Li2MgPbS4 (space group I-4) by HSE12s → calculated bandgap 2.64 eV
Ir5CuAl4 (space group #123) by rMS-RPBEl → mean density of states in a window of roughly ±0.2 eV centred on EF 0.284 states/eV per atom